## Cd2ZnS3 in Imm2
r2SCAN meta-GGA results
largest coupling of a longitudinal thickness vibration: 1.0 %
largest longitudinal piezoelectric strain coefficient: 4.8 pC/N
largest longitudinal piezoelectric stress coefficient: 0.30 C/m²
largest transverse coefficient e31,f of a clamped film: 0.30 C/m²
largest longitudinal piezoelectric voltage coefficient: 57.9 mV m/N
largest harvesting figure e31,f²/ε: 1.1 GPa